DFT results

We ran r2SCAN+U on Rb13Fe17O32 (P1) and found that its formation enthalpy is -1.72 eV atom⁻¹.

When Lu2RuB6 (Pbam) is calculated with PBEsol+DMFT at 600 K with a fixed double counting, the magnetic-ion contribution to the states at the poorer edge of the DMFT gap (0 if there is no gap or a wide band sets it) is 0.00 %.

We ran DFT (r2SCAN) on a (10-14) slab of Y2Mn3Al (R-3m) and found that its surface energy σ is 1.51 J m⁻².

We ran r2SCAN+rVV10 on LaBiSbO6 (P2_1/c) and found that its density is 7.08 g/cm^3, its decomposition energy ΔEd (compound minus competing phases) is 32 meV/atom and its atomisation energy per atom is 5.08 eV atom⁻¹.

When Sn2WO4 (R-3) (nonmagnetic calculation) is calculated with r2SCAN+rVV10, the atomic volume is 15.1 Å^3/atom.

We ran the RPA on the bulk modulus (on r2SCAN's orbitals) on Ta2Nb2C3 (C2/m) and found that its bulk modulus K calculated within the RPA is 268 GPa.

We ran r2SCAN+rVV10 on LuMgTiH7 (P-3) (remark: the magnetic order is undecided) and found that its magnetization M is 0.05 μB per atom.

When MnCuZnP2 (Pm) is calculated with r2SCAN+rVV10, the atomic volume is 15.5 Å^3/atom.

When YMnSiO5 (C2/c) is calculated with DFT (r2SCAN), the calculated bandgap energy is 1.57 eV.

When Cd4As2IF (I-42m) is calculated with r2SCAN+rVV10, the atomic volume is 26.9 Å^3/atom.

When Ba2Mn(OH)6 (P2_1/c) is calculated with r2SCAN+U, the elastic shear modulus is 20 GPa and the modulus of elasticity in tension is 53 GPa.

When Ni3TiO5 (P3) is calculated with r2SCAN+U, the density is 5.78 g/cm^3 and the decomposition energy ΔEd (compound minus competing phases) is 57 meV/atom.

When TiTaO4 (I41/a) (element: Ti) is calculated with PBEsol+U+V, the average U value from linear response theory is 5.77 eV, the mean linear-response V (metal–ligand) is 1.22 eV and the d character of the VBM (PBEsol+U+V) is 74 %.

When Hf3IrC2 (Cmcm) is calculated with DFT (r2SCAN), the density is 14.50 g/cm^3, the atomisation energy per atom is 7.82 eV atom⁻¹ and the Fermi-level density of states is 0.322 per eV per atom.

We ran r2SCAN+U on AlCr7O12 (P3) and found that its incompressibility is 231 GPa.

When Cr5O12 (Pbcn) is calculated with r2SCAN+U, the atomic volume is 14.1 Å^3/atom.

We ran r2SCAN+U on TiNb2O4 (R-3m) and found that its magnetization M is 0.00 μB per atom.

When Ti2V10Ga3Sb (Pmmm) is calculated with DFT (r2SCAN), the atomic volume is 14.8 Å^3/atom.

We ran hybrid DFT (HSE06) on Y2ScO3N (R3m) and found that its calculated bandgap energy is 3.66 eV.

We ran DFT (r2SCAN) on Sc2Mg3Co3 (P2_1/m) and found that its formation enthalpy is -0.13 eV atom⁻¹.

We ran r2SCAN+U on BaGe2VO6 (C2/c) and found that its formation enthalpy is -2.31 eV atom⁻¹.

We ran DFT (r2SCAN) on YMn2B2 (I4/mmm) and found that its density is 5.88 g/cm^3, its decomposition energy ΔEd (compound minus competing phases) is 51 meV/atom, its atomisation energy per atom is 4.98 eV atom⁻¹ and its Fermi-level density of states is 0.42 per eV per atom.

When the (10-10) surface of LiCaFeN2 (P3m1) is calculated with DFT (r2SCAN) (remark: may be polar), the surface energy σ is 1.18 J m⁻².

When CoZnPF (Cmc2_1) is calculated with r2SCAN+rVV10, the atomic volume is 12.1 Å^3/atom.